First-principles data

Task: estimate the DFT (r2SCAN) result for Na2Hg2OsO6 (space group C2/m).
Answer: r2SCAN gap without the coupling 0.98 eV

Task: estimate the DFT (r2SCAN) result for orthorhombic TlIn₃Br₄ (space group Cmmm, #65).
Answer: r2SCAN gap without the coupling 1.31 eV

Task: estimate the DFT (r2SCAN) result for rhombohedral KBaOF (space group R3m, #160).
Answer: r2SCAN gap without the coupling 3.77 eV

Task: estimate the DFT (r2SCAN) result for monoclinic AcSCl (space group P2₁/c, #14).
Answer: r2SCAN gap without the coupling 3.83 eV

Q: What does DFT (r2SCAN) give for rhombohedral ZrHTeCl (space group R3m, #160)?
A: The r2SCAN gap without the coupling is 1.77 eV.

Q: What does DFT (r2SCAN) give for CsLu(SeO4)2 (space group P-3)?
A: The r2SCAN gap without the coupling is 4.88 eV.

Q: What does DFT (r2SCAN) give for triclinic C₁₇H₁₄BrNO₄ (space group P-1, #2)?
A: The r2SCAN gap without the coupling is 3.20 eV.

Q: What does DFT (r2SCAN) give for orthorhombic Ag₃SbS₄ (space group Pmn2₁, #31)?
A: The r2SCAN gap without the coupling is 0.52 eV.

Q: What does DFT (r2SCAN) give for triclinic C₁₄H₁₈N₄Se₂ (space group P-1, #2)?
A: The r2SCAN gap without the coupling is 2.70 eV.

Task: estimate the DFT (r2SCAN) result for C9H14AgN5S3 (space group P63/m).
Answer: r2SCAN gap without the coupling 3.45 eV

Q: What does DFT (r2SCAN) give for monoclinic Ag₂SiSe₃ (space group Cc, #9)?
A: The r2SCAN gap without the coupling is 1.49 eV.

Task: estimate the DFT (r2SCAN) result for SrZr(BO3)2 (space group R-3).
Answer: r2SCAN gap without the coupling 5.27 eV

Task: estimate the DFT (r2SCAN) result for rhombohedral Ba₃Bi₂Te₂S₄ (space group R-3m, #166).
Answer: r2SCAN gap without the coupling 0.96 eV

Q: What does DFT (r2SCAN) give for Ca5As2OS (space group Cmc21)?
A: The r2SCAN gap without the coupling is 1.51 eV.

Task: estimate the DFT (r2SCAN) result for monoclinic MgNb₂Co₃Sb₃ (space group Cc, #9).
Answer: r2SCAN gap without the coupling 1.10 eV

Task: estimate the DFT (r2SCAN) result for orthorhombic Sr₂AcTaN₄ (space group Pmn2₁, #31).
Answer: r2SCAN gap without the coupling 1.90 eV